Relaxed structures from a DFT study of interstitial Mn at the perfect 60° dislocation in Si (Fd-3m)

They can include metastable forms and reference structures, such as a clean host or a free molecule. Learned potentials proposed many of the starting structures, and made any amorphous part.

The defect in the dipole's cell (MnSi576, net moment 5 μB), relaxed in r2SCAN:
577
Lattice="18.2425 -18.9558 -1.0481 21.6862 18.9558 0.6063 0 0 15.3992" pbc="T T T"
Si 23.806 -0.4 -0.185
Si 25.948 0.454 -0.185
Si 17.612 -2.76 -0.064
Mn 29.984 -1.255 -0.112
Si 19.842 -16.198 0.009
Si 22.121 -15.396 0.021
Si 20.04 -6.718 0.048
Si 22.249 -5.922 0.045
Si 15.465 -3.598 0.005
Si 22.073 -3.558 -0.038
Si 24.274 -2.738 -0.023
Si 15.546 -15.405 0.065
Si 15.665 -13.062 0.135
Si 22.281 -13.03 0.07
Si 24.55 -12.268 0.11
Si 17.866 -12.237 0.087
Si 17.896 -9.882 0.105
Si 24.586 -9.877 0.106
Si 20.104 -9.079 0.08
Si 13.494 -6.837 0.144
Si 26.816 -6.657 0.115
Si 15.634 -5.951 0.085
Si 28.81 -3.372 0.076
Si 11.291 -3.181 0.141
Si 13.541 -9.156 0.174
Si 26.838 -9.079 0.164
Si 29.066 -5.784 0.169
Si 11.341 -9.887 0.342
Si 10.887 -0.932 0.329
Si 31.925 -2.562 0.413
Si 9.123 -6.144 0.481
Si 38.819 -0.428 0.513
Si 32.439 -0.249 0.485
Si 34.668 0.472 0.513
Si 6.909 -6.786 0.603
Si 9.136 -3.857 0.588
Si 35.022 2.788 0.734
Si 4.986 -2.742 0.755
Si 30.813 3.836 0.907
Si 33.033 6.761 0.881
Si 5.434 -0.406 0.968
Si 7.707 0.315 1.036
Si 1.159 0.418 0.973
Si 30.814 6.126 1.005
Si 8.403 2.624 1.132
Si 28.597 9.862 1.14
Si 29.062 0.866 1.208
Si 28.661 3.14 1.318
Si 10.84 3.295 1.34
Si 10.841 5.749 1.294
Si 26.442 6.805 1.331
Si 13.086 9.066 1.312
Si 26.399 9.127 1.304
Si 24.299 13.068 1.348
Si 17.674 5.913 1.432
Si 24.294 5.937 1.394
Si 13.092 6.64 1.358
Si 19.885 6.709 1.431
Si 19.835 9.072 1.401
Si 15.342 9.861 1.375
Si 22.046 9.878 1.376
Si 22.093 12.237 1.396
Si 15.397 12.254 1.375
Si 17.669 13.017 1.415
Si 24.454 15.421 1.418
Si 15.617 2.727 1.494
Si 22.303 2.749 1.54
Si 17.825 3.548 1.514
Si 24.453 3.585 1.476
Si 17.854 15.382 1.468
Si 20.13 16.189 1.478
Si 13.967 -0.457 1.673
Si 20.525 -0.411 1.724
Si 16.105 0.39 1.661
Si 22.702 0.408 1.733
Si 27.147 -0.304 1.769
Si 18.784 -15.393 1.948
Si 18.737 -3.567 1.878
Si 14.366 -2.808 1.925
Si 20.917 -2.759 1.868
Si 16.555 -16.235 1.975
Si 18.944 -13.034 2.003
Si 21.178 -12.232 1.997
Si 21.219 -9.867 2.005
Si 16.797 -9.096 2.036
Si 23.454 -9.079 2.021
Si 16.731 -6.744 2.011
Si 23.405 -6.702 1.983
Si 18.914 -5.926 1.966
Si 25.636 -5.886 2.022
Si 12.356 -3.91 2.045
Si 25.464 -3.506 1.957
Si 27.682 -2.632 2.012
Si 14.591 -12.262 2.07
Si 14.614 -9.926 2.096
Si 27.972 -9.914 2.108
Si 30.225 -6.604 2.131
Si 12.43 -6.193 2.122
Si 32.526 -5.886 2.248
Si 10.237 -9.168 2.306
Si 31.241 0.704 2.285
Si 10.225 -6.867 2.366
Si 32.746 -3.51 2.376
Si 35.057 -2.766 2.38
Si 8.118 -2.95 2.547
Si 35.552 -0.432 2.456
Si 37.809 0.385 2.463
Si 5.861 -5.963 2.551
Si 5.931 -3.635 2.648
Si 33.989 3.616 2.68
Si 10.84 -0.9 2.774
Si 31.779 2.945 2.774
Si 34.069 5.946 2.779
Si 2.199 -0.395 2.9
Si 4.481 0.412 2.937
Si 8.563 -0.667 2.956
Si 4.964 2.748 2.994
Si 29.72 6.822 2.98
Si 29.698 9.126 3.037
Si 7.305 3.471 3.059
Si 7.424 5.862 3.092
Si 27.558 6.027 3.231
Si 9.71 6.606 3.195
Si 11.959 9.913 3.215
Si 25.309 9.93 3.223
Si 12.145 2.627 3.32
Si 14.283 5.88 3.304
Si 16.517 6.692 3.344
Si 23.189 6.728 3.319
Si 16.48 9.071 3.31
Si 23.135 9.082 3.294
Si 18.719 9.858 3.326
Si 18.774 12.225 3.338
Si 25.341 12.259 3.258
Si 21.012 13.029 3.332
Si 25.553 2.794 3.417
Si 14.39 3.497 3.382
Si 21.17 3.56 3.446
Si 27.653 3.693 3.358
Si 21.005 5.917 3.362
Si 21.196 15.388 3.394
Si 23.434 16.224 3.373
Si 12.681 0.307 3.5
Si 18.987 2.75 3.46
Si 17.211 -0.421 3.628
Si 19.375 0.404 3.622
Si 23.904 -0.392 3.684
Si 26.072 0.487 3.701
Si 22.072 -3.555 3.82
Si 17.62 -2.765 3.794
Si 19.846 -16.192 3.863
Si 15.494 -15.431 3.905
Si 22.12 -15.386 3.872
Si 22.283 -13.022 3.92
Si 17.853 -12.249 3.936
Si 20.1 -9.083 3.929
Si 20.04 -6.719 3.896
Si 15.634 -5.956 3.941
Si 22.251 -5.921 3.896
Si 15.476 -3.601 3.851
Si 11.213 -3.001 3.853
Si 24.276 -2.74 3.85
Si 15.646 -13.078 3.975
Si 24.552 -12.259 3.958
Si 17.89 -9.89 3.955
Si 24.593 -9.868 3.954
Si 26.847 -9.071 4.013
Si 13.508 -6.874 4.049
Si 26.831 -6.647 3.967
Si 29.082 -5.761 4.028
Si 29.071 -3.316 3.961
Si 13.545 -9.184 4.054
Si 11.34 -9.906 4.199
Si 31.513 -2.64 4.205
Si 32.105 -0.316 4.231
Si 9.132 -6.099 4.318
Si 34.441 0.41 4.335
Si 6.919 -6.759 4.444
Si 9.129 -3.799 4.41
Si 38.835 -0.432 4.376
Si 5.011 -2.745 4.622
Si 34.954 2.733 4.57
Si 33.025 6.741 4.741
Si 1.151 0.426 4.821
Si 30.814 3.782 4.78
Si 5.536 -0.419 4.859
Si 30.81 6.081 4.865
Si 7.878 0.293 4.974
Si 8.435 2.63 4.993
Si 28.6 9.887 4.984
Si 10.847 5.753 5.148
Si 26.431 6.843 5.123
Si 26.397 9.157 5.122
Si 10.855 3.302 5.199
Si 24.296 5.942 5.238
Si 13.095 6.642 5.208
Si 13.085 9.068 5.162
Si 15.343 9.858 5.228
Si 22.047 9.878 5.227
Si 15.395 12.247 5.231
Si 22.095 12.238 5.249
Si 24.305 13.063 5.21
Si 15.605 2.728 5.34
Si 28.729 2.969 5.317
Si 24.445 3.588 5.33
Si 17.67 5.91 5.284
Si 19.884 6.707 5.283
Si 19.834 9.071 5.253
Si 17.669 13.013 5.267
Si 17.879 15.374 5.341
Si 24.47 15.419 5.283
Si 20.143 16.186 5.338
Si 22.297 2.755 5.383
Si 17.82 3.543 5.364
Si 13.833 -0.501 5.495
Si 15.999 0.38 5.495
Si 20.537 -0.412 5.557
Si 22.701 0.413 5.552
Si 18.739 -3.571 5.735
Si 20.918 -2.759 5.722
Si 27.246 -0.322 5.682
Si 16.533 -16.235 5.815
Si 18.77 -15.398 5.795
Si 21.175 -12.235 5.847
Si 23.409 -6.701 5.833
Si 18.921 -5.928 5.817
Si 12.281 -3.741 5.807
Si 25.528 -3.507 5.788
Si 14.365 -2.81 5.761
Si 27.781 -2.641 5.846
Si 18.938 -13.039 5.852
Si 14.605 -12.279 5.924
Si 21.218 -9.868 5.855
Si 16.801 -9.096 5.887
Si 23.455 -9.08 5.871
Si 16.739 -6.742 5.862
Si 12.382 -6.065 5.938
Si 25.643 -5.888 5.872
Si 14.631 -9.953 5.956
Si 27.974 -9.912 5.958
Si 30.226 -6.611 5.982
Si 10.24 -9.147 6.146
Si 32.515 -5.873 6.093
Si 32.645 -3.485 6.138
Si 10.216 -6.844 6.206
Si 34.994 -2.759 6.195
Si 31.385 0.649 6.234
Si 35.49 -0.427 6.256
Si 37.771 0.386 6.29
Si 5.879 -5.96 6.408
Si 8.182 -2.95 6.42
Si 29.103 0.87 6.403
Si 5.979 -3.628 6.512
Si 34.019 3.618 6.539
Si 31.832 2.93 6.639
Si 34.085 5.945 6.632
Si 2.18 -0.392 6.732
Si 4.443 0.424 6.748
Si 4.964 2.753 6.837
Si 29.713 6.845 6.816
Si 8.767 -0.725 6.914
Si 7.305 3.486 6.9
Si 7.424 5.873 6.937
Si 29.702 9.146 6.877
Si 9.71 6.611 7.044
Si 27.578 3.884 7.122
Si 27.508 6.167 7.053
Si 23.141 9.084 7.144
Si 11.96 9.911 7.068
Si 25.328 9.904 7.082
Si 25.361 12.243 7.113
Si 12.148 2.596 7.179
Si 14.387 3.487 7.235
Si 14.279 5.873 7.156
Si 21.012 5.916 7.212
Si 16.513 6.688 7.196
Si 23.198 6.731 7.167
Si 16.477 9.066 7.162
Si 18.716 9.854 7.177
Si 18.769 12.22 7.19
Si 21.007 13.024 7.183
Si 23.424 16.227 7.22
Si 18.988 2.751 7.309
Si 25.562 2.793 7.252
Si 21.174 3.557 7.297
Si 21.194 15.383 7.25
Si 17.207 -0.416 7.443
Si 12.745 0.281 7.425
Si 19.382 0.404 7.45
Si 23.815 -0.4 7.514
Si 25.956 0.443 7.507
Si 17.603 -2.759 7.634
Si 19.841 -16.198 7.709
Si 22.12 -15.394 7.721
Si 20.041 -6.72 7.747
Si 22.252 -5.922 7.744
Si 15.458 -3.598 7.704
Si 22.092 -3.558 7.66
Si 24.302 -2.737 7.677
Si 15.505 -15.435 7.766
Si 15.65 -13.084 7.834
Si 22.283 -13.028 7.77
Si 24.553 -12.264 7.81
Si 17.853 -12.248 7.787
Si 17.892 -9.89 7.805
Si 24.595 -9.87 7.806
Si 20.101 -9.082 7.779
Si 13.494 -6.836 7.843
Si 26.838 -6.645 7.817
Si 15.633 -5.95 7.784
Si 29.091 -3.304 7.834
Si 11.291 -3.181 7.841
Si 13.541 -9.154 7.874
Si 26.849 -9.07 7.864
Si 29.09 -5.756 7.882
Si 11.342 -9.884 8.042
Si 10.888 -0.932 8.029
Si 31.539 -2.637 8.061
Si 9.124 -6.143 8.181
Si 38.811 -0.428 8.215
Si 32.249 -0.334 8.153
Si 34.523 0.393 8.219
Si 6.91 -6.786 8.304
Si 9.137 -3.857 8.287
Si 34.974 2.726 8.429
Si 4.992 -2.744 8.455
Si 30.807 3.838 8.595
Si 33.033 6.766 8.579
Si 5.438 -0.407 8.667
Si 7.71 0.314 8.735
Si 1.154 0.418 8.674
Si 30.818 6.124 8.7
Si 8.405 2.624 8.832
Si 28.598 9.862 8.841
Si 29.052 0.905 8.85
Si 28.65 3.154 9.022
Si 10.841 3.294 9.04
Si 10.841 5.748 8.994
Si 26.439 6.813 9.03
Si 13.084 9.064 9.013
Si 26.398 9.132 9.005
Si 24.301 13.065 9.047
Si 17.673 5.913 9.132
Si 24.294 5.938 9.092
Si 13.092 6.639 9.058
Si 19.886 6.709 9.13
Si 19.836 9.07 9.101
Si 15.339 9.863 9.076
Si 22.047 9.875 9.075
Si 22.095 12.234 9.095
Si 15.388 12.256 9.076
Si 17.661 13.018 9.115
Si 24.464 15.417 9.118
Si 15.616 2.728 9.193
Si 22.303 2.751 9.237
Si 17.824 3.549 9.213
Si 24.453 3.586 9.167
Si 17.833 15.384 9.169
Si 20.117 16.189 9.179
Si 13.966 -0.456 9.373
Si 20.523 -0.41 9.42
Si 16.104 0.391 9.36
Si 22.699 0.409 9.425
Si 27.182 -0.293 9.453
Si 18.777 -15.394 9.645
Si 18.731 -3.569 9.57
Si 25.527 -3.496 9.634
Si 14.363 -2.807 9.625
Si 20.909 -2.759 9.552
Si 16.545 -16.24 9.669
Si 18.942 -13.036 9.701
Si 21.177 -12.232 9.695
Si 21.221 -9.866 9.704
Si 16.795 -9.099 9.735
Si 23.457 -9.076 9.72
Si 16.729 -6.746 9.709
Si 23.412 -6.697 9.681
Si 18.911 -5.928 9.663
Si 25.646 -5.88 9.716
Si 12.354 -3.91 9.746
Si 27.773 -2.608 9.694
Si 14.587 -12.266 9.767
Si 14.613 -9.929 9.794
Si 27.973 -9.917 9.808
Si 30.224 -6.616 9.833
Si 12.43 -6.192 9.821
Si 10.237 -9.167 10.005
Si 32.513 -5.881 9.95
Si 32.638 -3.496 9.998
Si 31.179 0.705 9.969
Si 10.225 -6.866 10.066
Si 34.99 -2.764 10.055
Si 35.522 -0.439 10.137
Si 8.12 -2.95 10.248
Si 37.786 0.382 10.157
Si 5.861 -5.964 10.252
Si 5.935 -3.636 10.349
Si 33.978 3.608 10.369
Si 10.841 -0.9 10.475
Si 31.774 2.925 10.453
Si 34.067 5.939 10.473
Si 2.203 -0.396 10.595
Si 4.484 0.412 10.635
Si 8.565 -0.667 10.657
Si 4.966 2.748 10.692
Si 29.722 6.818 10.677
Si 29.699 9.123 10.738
Si 7.306 3.471 10.758
Si 7.425 5.862 10.791
Si 27.554 6.046 10.938
Si 9.71 6.604 10.895
Si 11.959 9.907 10.919
Si 25.309 9.931 10.926
Si 12.146 2.627 11.02
Si 27.642 3.718 11.045
Si 14.283 5.88 11.004
Si 16.517 6.693 11.044
Si 23.189 6.728 11.016
Si 16.479 9.072 11.009
Si 23.136 9.081 10.994
Si 18.719 9.857 11.025
Si 18.772 12.223 11.034
Si 25.342 12.259 10.959
Si 21.012 13.027 11.029
Si 25.549 2.802 11.111
Si 14.391 3.497 11.082
Si 21.17 3.559 11.143
Si 21.004 5.917 11.061
Si 21.202 15.386 11.083
Si 23.439 16.223 11.067
Si 12.682 0.307 11.201
Si 18.986 2.75 11.159
Si 17.211 -0.422 11.327
Si 19.374 0.403 11.319
Si 23.901 -0.387 11.372
Si 26.068 0.495 11.366
Si 15.475 -3.602 11.549
Si 22.061 -3.557 11.493
Si 17.62 -2.765 11.49
Si 24.26 -2.738 11.499
Si 19.847 -16.193 11.556
Si 15.492 -15.432 11.601
Si 22.12 -15.386 11.568
Si 22.283 -13.022 11.617
Si 17.852 -12.25 11.634
Si 20.099 -9.084 11.626
Si 20.038 -6.721 11.592
Si 15.633 -5.957 11.639
Si 22.248 -5.922 11.589
Si 11.214 -3.001 11.556
Si 15.644 -13.079 11.671
Si 24.551 -12.26 11.656
Si 17.889 -9.891 11.652
Si 24.592 -9.869 11.653
Si 26.846 -9.071 11.712
Si 13.507 -6.877 11.748
Si 26.829 -6.648 11.664
Si 29.079 -5.761 11.726
Si 29.053 -3.312 11.687
Si 13.544 -9.187 11.752
Si 11.337 -9.91 11.897
Si 31.504 -2.638 11.914
Si 32.085 -0.309 11.908
Si 9.133 -6.098 12.019
Si 34.433 0.41 12.026
Si 6.919 -6.759 12.145
Si 9.13 -3.799 12.113
Si 38.838 -0.434 12.058
Si 5.011 -2.744 12.321
Si 34.95 2.732 12.26
Si 33.023 6.735 12.435
Si 1.152 0.426 12.512
Si 30.829 3.765 12.466
Si 5.536 -0.419 12.558
Si 30.809 6.071 12.565
Si 7.879 0.293 12.674
Si 8.436 2.629 12.692
Si 28.6 9.887 12.684
Si 10.847 5.753 12.848
Si 26.428 6.849 12.829
Si 26.395 9.162 12.828
Si 10.855 3.302 12.899
Si 24.294 5.945 12.938
Si 13.095 6.641 12.909
Si 13.086 9.065 12.864
Si 15.342 9.861 12.927
Si 22.047 9.877 12.927
Si 22.095 12.237 12.947
Si 15.393 12.253 12.926
Si 24.305 13.064 12.909
Si 15.606 2.727 13.041
Si 28.732 2.992 12.997
Si 24.441 3.591 13.025
Si 17.67 5.909 12.983
Si 19.884 6.706 12.983
Si 19.834 9.071 12.952
Si 17.668 13.012 12.963
Si 17.873 15.374 12.998
Si 24.47 15.419 12.981
Si 20.14 16.185 13.015
Si 22.294 2.756 13.082
Si 17.821 3.542 13.064
Si 13.835 -0.502 13.195
Si 16 0.378 13.195
Si 22.701 0.414 13.246
Si 20.537 -0.412 13.254
Si 18.741 -3.571 13.429
Si 25.426 -3.52 13.448
Si 20.92 -2.759 13.41
Si 27.2 -0.317 13.369
Si 16.543 -16.231 13.507
Si 18.778 -15.396 13.491
Si 18.94 -13.037 13.55
Si 21.175 -12.236 13.545
Si 23.397 -6.709 13.53
Si 18.921 -5.929 13.515
Si 12.284 -3.742 13.508
Si 14.368 -2.811 13.462
Si 27.635 -2.661 13.494
Si 14.604 -12.281 13.623
Si 21.215 -9.87 13.553
Si 16.8 -9.097 13.585
Si 23.45 -9.085 13.569
Si 16.738 -6.742 13.56
Si 12.382 -6.068 13.637
Si 25.626 -5.895 13.563
Si 14.629 -9.954 13.654
Si 27.973 -9.91 13.658
Si 30.229 -6.605 13.675
Si 10.24 -9.151 13.845
Si 32.524 -5.869 13.797
Si 32.727 -3.481 13.799
Si 10.216 -6.846 13.905
Si 35.049 -2.758 13.875
Si 35.521 -0.422 13.93
Si 31.414 0.645 13.939
Si 37.795 0.388 13.978
Si 5.878 -5.958 14.107
Si 8.18 -2.95 14.121
Si 29.078 0.875 14.09
Si 5.976 -3.626 14.212
Si 34.025 3.614 14.235
Si 34.08 5.944 14.33
Si 2.178 -0.391 14.427
Si 4.441 0.425 14.445
Si 31.827 2.94 14.351
Si 4.963 2.754 14.534
Si 29.713 6.839 14.515
Si 8.765 -0.725 14.614
Si 7.305 3.487 14.599
Si 7.423 5.873 14.636
Si 29.701 9.142 14.576
Si 9.71 6.613 14.744
Si 27.578 3.866 14.822
Si 27.511 6.157 14.753
Si 23.14 9.084 14.845
Si 11.961 9.914 14.768
Si 25.326 9.908 14.785
Si 25.359 12.246 14.814
Si 12.148 2.596 14.879
Si 14.388 3.486 14.936
Si 14.279 5.872 14.856
Si 21.012 5.916 14.913
Si 16.514 6.687 14.895
Si 23.197 6.731 14.868
Si 16.478 9.067 14.859
Si 18.716 9.855 14.876
Si 18.771 12.221 14.886
Si 21.007 13.025 14.88
Si 21.187 15.384 14.937
Si 23.418 16.228 14.913
Si 18.989 2.749 15.01
Si 25.549 2.797 14.952
Si 21.174 3.556 14.998
Si 17.209 -0.418 15.143
Si 12.745 0.28 15.124
Si 19.385 0.402 15.151
